DFT results

A surface O atom (bonded to H and Si, and to Al of the adsorbate; 3.3 Å below the adsorbate-free surface's top heavy atom) beside intact adsorbed AlMe2(OiPr) on α-cristobalite SiO$_{2}$(101) with OSiMe3 and OH coverages of 2.4 and 2.4 nm⁻² (adsorption density 0.61 nm⁻²) was studied in PBEsol ΔSCF on r2SCAN+rVV10 geometries (remark: its lab check passed, but had no case like this; one of several forms of this termination), where its core-level O 1s binding energy (from the vacuum level of the adsorbate-free surface, calibrated to one measured line) equals 538.71 eV and its core-level O 1s binding-energy shift (relative to the substrate's own line) equals 1.49 eV.

Within r2SCAN, an In atom (neighbours O at 2.02, 2.08, 2.08 and 2.18 Å; nearest metal Ga at 3.32 Å; 4.49 Å from the defect) at an O vacancy holding one H (charge 0; as H on metal; the missing O was bonded to 1 In, 1 Ga and 1 Zn; nearest metals Ga at 1.6 Å, In at 1.8 Å, Ga at 2.6 Å, Ga at 3.5 Å and Ga at 3.6 Å) in amorphous InGaZnO4 (remark: not checked against measurements; a learned potential made the glass; the structure isn't a minimum in HSE06; this method's Ga and In couplings were 30 to 70% too small in two measured radicals; the isotropic part lacks core polarization; this form is never the stable one in HSE06) is found to have an isotropic ¹¹⁵In hyperfine coupling of 47.6 MHz, a principal ¹¹⁵In hyperfine value (smallest in size) of 45.1 MHz, a principal ¹¹⁵In hyperfine value (middle in size) of 45.5 MHz and a principal ¹¹⁵In hyperfine value (largest in size) of 52.2 MHz.

An I atom (bonded to Ge of the surface) of reacted SiH2I2 (split into H2ISi (on Ge) and I (on Ge)) on bare Ge(100) slab with p(2×2) dimer buckling (adsorption density 0.78 nm⁻²) was studied in r2SCAN ΔSCF on r2SCAN+rVV10 geometries (remark: its lab check passed, but had no case like this; other products may be lower), where its core-level I 3d5/2 binding energy (from the vacuum level of the adsorbate-free surface, calibrated to one measured line) equals 624.06 eV.

the conversion of adsorbed CHCHCHCHC and adsorbed oxygen into adsorbed CHCCHCHC and adsorbed OH on Ru(10-11) was studied in r2SCAN+rVV10//rev-vdW-DF2 (remark: the same calculation in rev-vdW-DF2 missed its lab check), where its activation barrier from the separately adsorbed reactants equals 1.86 eV.

Within DD-r2SCAN, a S$_{C}$ center in 4H-CSi (hexagonal C site, spin moment 0 μB in charge state +2 and 1 μB in charge state +1) (remark: such values missed their lab check) is found to have a vertical photoionization energy (electron release from charge +1) of 1.57 eV and a vertical emission energy if radiative (hole capture at charge +1) of 1.93 eV.

A Sb$_{Si}$-H$_{i}$ pair in Si-I (charge 0, C3v symmetry, local vibrational mode: the highest of 2, mainly a stretch of Si-H) was studied in RPBE at r2SCAN's lattice, where its harmonic wavenumber (64-site cell, one k-point) equals 1603 cm-1.

The reaction [C2H3O2]* + MoOF4 → F* + [C2H3O2]MoOF3 at a full inhibitor layer of acetic acid (bound by AcOH + NH2* → C2H3O2* + NH3; 4.3 per nm²), less one molecule per cell, on a-Si$_{3}$N$_{4}$ surface bearing 4.3 NH$_{2}$ groups and 4.3 NH groups per nm² (10 Pa gas pressure, 1.16 nm² cell) was studied in transition-state theory on rev-vdW-DF2//r2SCAN+rVV10 (remark: not checked against measurements; from a constrained structure, not a true saddle; its edge-sharing tetrahedra may be unusually reactive; one patch of a glass that a learned potential made; the slab has a lower form; with estimated vibrations), where its log10 of the net rate per site in s⁻¹, ignoring competing reactions (250 °C) equals -6.9, its log10 of the net rate per site in s⁻¹, ignoring competing reactions (400 °C) equals -5.3 and its log10 of the net rate per site in s⁻¹, ignoring competing reactions (550 °C) equals -4.3.

Within RPBE, chlorine at a Σ3 (110) twist grain boundary in body-centered cubic molybdenum (solute coverage of 1.19 nm⁻²) (remark: the same calculation in r2SCAN missed its lab check) is found to have a segregation energy from its most stable site in bulk Mo (negative if bound) (most stable site) of -0.53 eV.